Simulation summary

r2SCAN, Reuss's bound at 300 K run on ScHfAl₃C₄ in P6₃mc finished: r2SCAN Reuss-averaged bulk modulus at 300 K = 181.1 GPa
r2SCAN, Reuss's bound at 300 K run on BaCu₂SeS in P4/nmm finished: r2SCAN Reuss-averaged bulk modulus at 300 K = 60.5 GPa
r2SCAN+rVV10, Reuss's bound at 300 K run on rock-salt lanthanum monosulfide in Fm3̄m finished: r2SCAN Reuss-averaged bulk modulus at 300 K = 83.8 GPa; vs observed: bulk modulus 89 GPa
r2SCAN, Reuss's bound at 300 K run on TmNi₄In in F4̄3m finished: r2SCAN Reuss-averaged bulk modulus at 300 K = 146.6 GPa